First-principles data

Within r2SCAN meta-GGA, an isolated Ga impurity in Co2Ge (#62) (remark: it replaces Ge; with a chemical potential of -0.21 eV for the replaced atom) is found to have a heat of solution from its element of -0.17 eV.
Within r2SCAN with HSE06 band edges, interstitial Ga in alpha-AgGaO2 (R-3m) (remark: further charges may be stable) is found to have a zero phonon line (electron capture at charge +2) of 1.15 eV, a relaxation energy (electron capture at charge +2) of 0.32 eV, a mean phonon energy (electron capture at charge +2) of 54 meV, a lower bound on the Huang Rhys factor (electron capture at charge +2) of 5.9, a classical barrier to nonradiative capture (electron capture at charge +2) of 0.55 eV and an emission peak if radiative (electron capture at charge +2) of 0.83 eV.
The complex formed by a sodium interstitial defect and a carbon-on-oxygen substitution in low quartz (SiO2) was studied in HSE06 hybrid DFT, where its binding energy (positive if they attract) (Fermi level at mid-gap) equals 0.33 eV and its binding energy (positive if they attract) (between neutral defects) equals 3.83 eV.
Within r2SCAN meta-GGA, the (0001) surface of O3-NaTiS2 (R-3m) (ending in half a plane of Na over S) is found to have a work function of 1.79 eV.